Q: What does r2SCAN+rVV10 give for the band of the bend of OH bonded to Si (3 modes per cell) at the reacting site after the step O-H* + Mo(NMe2)4 → O-Mo(NMe2)3* + HNMe2 on OH-terminated α-cristobalite SiO2(101) with 4.9 single Si-OH groups per nm² (simulation cell of 1.6 nm²) (remark: not checked against measurements; the product may have lower forms)?
A: The absolute IR intensity A per cell (E-field perpendicular to the surface) is 94 km/mol.